DFT results

[r2SCAN+rVV10] BiAuS2 (R-3m): V_zz(Au) = -48.3 ×10²¹ V/m², quadrupole asymmetry parameter for gold = 0.00
[r2SCAN] La2IrPtZn (P4/nmm): V_zz(Ir) = 12.8 ×10²¹ V/m², quadrupole asymmetry parameter for iridium = 0.00, magnitude of the Ir quadrupole coupling constant = 253 MHz, highest-frequency Ir NQR line = 127 MHz, V_zz(Pt) = -12.8 ×10²¹ V/m², quadrupole asymmetry parameter for platinum = 0.00
[r2SCAN] MgZrPt4Zn2 (P4/mmm): V_zz(Pt) = -15.4 ×10²¹ V/m², quadrupole asymmetry parameter for platinum = 0.59
[r2SCAN] Ca3PtAu (P21/c): V_zz(Pt) = -15.1 ×10²¹ V/m², quadrupole asymmetry parameter for platinum = 0.70, V_zz(Au) = -10.3 ×10²¹ V/m², quadrupole asymmetry parameter for gold = 0.29, magnitude of the Au quadrupole coupling constant = 136 MHz, highest-frequency Au NQR line = 69.1 MHz
[r2SCAN] LaMgIr2Ga2 (P-3m1): V_zz(Ir) = 16.5 ×10²¹ V/m², quadrupole asymmetry parameter for iridium = 0.00, magnitude of the Ir quadrupole coupling constant = 326 MHz, highest-frequency Ir NQR line = 163 MHz
[r2SCAN] AgHg(CO3)2 (C2/c): V_zz(C) = 3.20 ×10²¹ V/m²
[r2SCAN] Sr4AuIn (C2/c): V_zz(Au) = 14.6 ×10²¹ V/m², quadrupole asymmetry parameter for gold = 0.27, magnitude of the Au quadrupole coupling constant = 194 MHz, highest-frequency Au NQR line = 98.0 MHz
[r2SCAN] AuBi (Cmcm): V_zz(Au) = 5.95 ×10²¹ V/m², quadrupole asymmetry parameter for gold = 0.33, magnitude of the Au quadrupole coupling constant = 78.7 MHz, highest-frequency Au NQR line = 40.0 MHz
[r2SCAN] LaIr4Ge2 (P42/mnm): V_zz(Ir) = -9.95 ×10²¹ V/m², quadrupole asymmetry parameter for iridium = 0.09
[r2SCAN] ScMg2ZrCu2Au2 (P-4m2): V_zz(Au) = -3.75 ×10²¹ V/m², quadrupole asymmetry parameter for gold = 0.56, magnitude of the Au quadrupole coupling constant = 49.6 MHz, highest-frequency Au NQR line = 26.1 MHz
[r2SCAN] SrLa2C (P-3m1): V_zz(Sr) = -4.35 ×10²¹ V/m², magnitude of the Sr quadrupole coupling constant = 32.1 MHz, highest-frequency Sr NQR line = 5.34 MHz, V_zz(La) = -4.18 ×10²¹ V/m²
[r2SCAN] Y3IrAl3Sn2 (P-62m): V_zz(Ir) = 0.95 ×10²¹ V/m², quadrupole asymmetry parameter for iridium = 0.00, magnitude of the Ir quadrupole coupling constant = 18.7 MHz, highest-frequency Ir NQR line = 9.34 MHz
[r2SCAN+rVV10] HgCd4Te5 (R3m): V_zz(Hg) = -0.37 ×10²¹ V/m², quadrupole asymmetry parameter for mercury = 0.00, magnitude of the Hg quadrupole coupling constant = 3.48 MHz, highest-frequency Hg NQR line = 1.74 MHz
[r2SCAN] Sr2Al (C2/m): V_zz(Al) = 1.33 ×10²¹ V/m², quadrupole asymmetry parameter for aluminum = 0.26, magnitude of the Al quadrupole coupling constant = 4.71 MHz, highest-frequency Al NQR line = 1.40 MHz
[r2SCAN] Ca3Ir4Ga4 (I-43m): V_zz(Ir) = -16.7 ×10²¹ V/m², quadrupole asymmetry parameter for iridium = 0.00
[r2SCAN] TiMnIrGa (I-4m2): V_zz(Mn) = -0.76 ×10²¹ V/m²
[r2SCAN+rVV10] Ca2Au2Sb (Immm): V_zz(Au) = 35.1 ×10²¹ V/m², quadrupole asymmetry parameter for gold = 0.61
[r2SCAN] VCoPt (Cmcm): V_zz(Pt) = 11.4 ×10²¹ V/m², quadrupole asymmetry parameter for platinum = 0.17
[r2SCAN] Zr3IrAl3 (Cmcm): V_zz(Ir) = 20.9 ×10²¹ V/m², quadrupole asymmetry parameter for iridium = 0.87, magnitude of the Ir quadrupole coupling constant = 413 MHz, highest-frequency Ir NQR line = 231 MHz
[r2SCAN] Co2PtSn4 (R-3m): V_zz(Pt) = -27.3 ×10²¹ V/m², quadrupole asymmetry parameter for platinum = 0.08
[r2SCAN] SrScAu (P4/nmm): V_zz(Au) = -12.9 ×10²¹ V/m², quadrupole asymmetry parameter for gold = 0.00, magnitude of the Au quadrupole coupling constant = 171 MHz, highest-frequency Au NQR line = 85.4 MHz
[r2SCAN] PdPt2Bi2 (R-3m): V_zz(Pt) = -4.52 ×10²¹ V/m², quadrupole asymmetry parameter for platinum = 0.00
[r2SCAN] LaIrAl (Pbcm): V_zz(Ir) = 26.8 ×10²¹ V/m², quadrupole asymmetry parameter for iridium = 0.55
[r2SCAN] Mg2Ir2AgZn5 (P4/mbm): V_zz(Ir) = -10.7 ×10²¹ V/m², quadrupole asymmetry parameter for iridium = 0.37
[r2SCAN+U] Hg2PuF4 (C2/m): V_zz(Hg) = -20.2 ×10²¹ V/m², quadrupole asymmetry parameter for mercury = 0.72, magnitude of the Hg quadrupole coupling constant = 189 MHz, highest-frequency Hg NQR line = 102 MHz
[r2SCAN] FeRhIr (I4mm): V_zz(Ir) = 3.97 ×10²¹ V/m², quadrupole asymmetry parameter for iridium = 0.28
[r2SCAN] HfPd4Pt4 (I4/mmm): V_zz(Hf) = -6.84 ×10²¹ V/m², magnitude of the Hf quadrupole coupling constant = 557 MHz, highest-frequency Hf NQR line = 119 MHz
[r2SCAN] Sr2Pt3AuSb4 (P-4m2): V_zz(Au) = -8.30 ×10²¹ V/m², quadrupole asymmetry parameter for gold = 0.00
[r2SCAN] ZrRu3B2 (P6/mmm): V_zz(Zr) = 3.74 ×10²¹ V/m², quadrupole asymmetry parameter for zirconium = 0.00, magnitude of the Zr quadrupole coupling constant = 15.9 MHz, highest-frequency Zr NQR line = 4.78 MHz, V_zz(Ru) = -7.05 ×10²¹ V/m², quadrupole asymmetry parameter for ruthenium = 0.58
[r2SCAN] SrMg3Au3 (P63/m): V_zz(Au) = 28.8 ×10²¹ V/m², quadrupole asymmetry parameter for gold = 0.22, magnitude of the Au quadrupole coupling constant = 381 MHz, highest-frequency Au NQR line = 192 MHz
[r2SCAN] MnAuAl (P4/mmm): V_zz(Au) = -3.84 ×10²¹ V/m², quadrupole asymmetry parameter for gold = 0.00, magnitude of the Au quadrupole coupling constant = 50.7 MHz, highest-frequency Au NQR line = 25.4 MHz
[r2SCAN] LaMg2PtIn (I4mm): V_zz(Pt) = -24.1 ×10²¹ V/m², quadrupole asymmetry parameter for platinum = 0.00